Computed values

Crystal	Space group	Functional	Calculated band gap [eV]
thallium magnesium trichloride	#194	PBE0	6.28